DFT results

1. trigonal BaBr6InNp [P-31c, No. 163], neptunium-237 Mössbauer spectra: r²SCAN isomer shift against NpAl2 (Np) 29 mm/s
2. monoclinic Np2PaRb3Se6 [C2/m, No. 12], neptunium-237 Mössbauer spectra: r2SCAN+rVV10 isomer shift against NpAl2 (Np) 24 mm/s
3. CaLa2NpN4 [Fmm2], 237Np Mössbauer spectrum: r²SCAN isomer shift against NpAl2 (Np) -15 mm/s
4. orthorhombic CsNpO6Pb [Imma, No. 74], neptunium-237 Mössbauer spectra: r²SCAN isomer shift against NpAl2 (Np) -82 mm/s, quadrupole coupling (Np) -75.65 mm/s, field gradient Vzz (Np) -38.7 ×10²¹ V/m², field gradient's asymmetry (Np) 0.22
5. LiTlNpI6 [P-31c], 237Np Mössbauer spectrum: r²SCAN isomer shift against NpAl2 (Np) 2 mm/s
6. fcc neptunium dihydride, neptunium-237 Mössbauer spectra: r²SCAN isomer shift against NpAl2 (Np) 13 mm/s
7. trigonal K3NpO8Ti2 [P-3m1, No. 164], neptunium-237 Mössbauer spectra: r²SCAN isomer shift against NpAl2 (Np) -39 mm/s
8. monoclinic NiNpRbS3 [P21/m, No. 11], neptunium-237 Mössbauer spectra: r2SCAN+rVV10 isomer shift against NpAl2 (Np) 5 mm/s
9. tetragonal AuNNp [P4/nmm, No. 129], neptunium-237 Mössbauer spectra: r²SCAN isomer shift against NpAl2 (Np) -10 mm/s
10. monoclinic ordered Cs0.5Rb1.5NpS3 [C2/m, No. 12], neptunium-237 Mössbauer spectra: r2SCAN+rVV10 isomer shift against NpAl2 (Np) -2 mm/s
11. orthorhombic K2Np2Se5 [Cmce, No. 64], neptunium-237 Mössbauer spectra: r2SCAN+rVV10 isomer shift against NpAl2 (Np) 4 mm/s
12. monoclinic BaF8Np2 [C2/m, No. 12], neptunium-237 Mössbauer spectra: r²SCAN isomer shift against NpAl2 (Np) 37 mm/s
13. CdNpTiO6 [P-31c], 237Np Mössbauer spectrum: r²SCAN isomer shift against NpAl2 (Np) -60 mm/s
14. K2NpTe3 [C2/m], 237Np Mössbauer spectrum: r2SCAN+rVV10 isomer shift against NpAl2 (Np) 5 mm/s
15. monoclinic Ba2Cs3NpSe6 [C2/m, No. 12], neptunium-237 Mössbauer spectra: r2SCAN+rVV10 isomer shift against NpAl2 (Np) -12 mm/s
16. monoclinic Br2Cl4NpTl2 [C2/m, No. 12], neptunium-237 Mössbauer spectra: r²SCAN isomer shift against NpAl2 (Np) -5 mm/s